Computed values

| Crystal | Space group | Case | Functional | Result |
|---|---|---|---|---|
| ordered W₀.₂₅Mo₀.₇₅S₁.₅Te₀.₅ | Imm2 | under biaxial strain of +3% in the (010) plane, other dimensions fixed | r2SCAN+D3(BJ) | total energy per atom referenced to zero strain 25.75 meV per atom; average of the two in-plane principal stresses (tension taken as positive) 6.657 GPa |
| cubic CTi | - | (001) biaxial strain, ε = -0.75% | MEAM (force field) | total energy per atom referenced to zero strain 2.280 meV per atom; average of the two in-plane principal stresses (tension taken as positive) -4.570 GPa |
| Sc2GaY2N5 | I4/mmm | +0.5% uniaxial strain along [100] | PBEsol | total energy per atom referenced to zero strain 0.320 meV per atom; uniaxial stress (+ tensile, − compressive) 1.522 GPa |
| C₂MoSi | P6₃mc | (101̄0) biaxial strain, ε = +1% | PET-OMat-S (machine-learned potential) | total energy per atom referenced to zero strain 2.481 meV per atom; average of the two in-plane principal stresses (tension taken as positive) 3.696 GPa |
| Ba₂S₃ | I4₁md | uniaxial strain ε = +3% along [001] | SevenNet-0+D3(BJ) (machine-learned potential) | total energy per atom referenced to zero strain 3.790 meV per atom; uniaxial stress (+ tensile, − compressive) 1.358 GPa |
| ordered CuIn₀.₅Al₀.₅O₂ | P3̄m1 | uniaxial strain ε = +3.6% along [11̄00] | LDA | total energy per atom referenced to zero strain 6.886 meV per atom; uniaxial stress (+ tensile, − compressive) 5.242 GPa |
| O₄Rh₂Zn spinel | - | (001) biaxial strain, ε = +2% | PBE | total energy per atom referenced to zero strain 6.129 meV per atom; average of the two in-plane principal stresses (tension taken as positive) 4.426 GPa |
| W3Mn3B4 | Amm2 | +3% uniaxial strain along [001], other dimensions held | MACE-MPA-0 (machine-learned potential) | total energy per atom referenced to zero strain 10.81 meV per atom; uniaxial stress (+ tensile, − compressive) 11.16 GPa |
| Mo | - | under biaxial strain of +2.4% in the (001) plane, other dimensions fixed | MEAM (force field) | total energy per atom referenced to zero strain 33.20 meV per atom; average of the two in-plane principal stresses (tension taken as positive) 13.40 GPa |
| Ge₂In₆O₉Pt | Fm3̄m | (001) biaxial strain, ε = +1% | PBE | total energy per atom referenced to zero strain 1.108 meV per atom; average of the two in-plane principal stresses (tension taken as positive) 1.442 GPa |
| MoSSe | - | 2D form, under an in-plane biaxial strain of +0.5% | PBE | total energy per atom referenced to zero strain 0.559 meV per atom; average in-plane stress (tensile positive) 0.731 N/m |
| ordered Ga₀.₂₅Al₀.₇₅P₀.₅As₀.₅ | Pm | uniaxial strain ε = +2.4% along [001] | PET-OMAD-S (machine-learned potential) | total energy per atom referenced to zero strain 4.098 meV per atom; uniaxial stress (+ tensile, − compressive) 2.561 GPa |